| crystal | space group | functional | volume [Å³ per atom] |
|---|---|---|---|
| La3S4U | Cmmm | GGA-PBE | 24.3 |